DFT results

LaMnO3 [Pm-3m] / vdW-DF-cx / density of states within about 0.2 eV of the Fermi level 0.235 states/eV per atom / spin polarisation near the Fermi level -25.83 % / largest spin moment on one atom 3.269 μB [experiment: LaMnO3 (perovskite, Pnma): ordered moment 3.9 μB (for Mn)]
Co2 Ni1 Pt1 Si4 [Pm, monoclinic], 6 GPa / PBEsol / density of states within about 0.2 eV of the Fermi level 0.291 states/eV per atom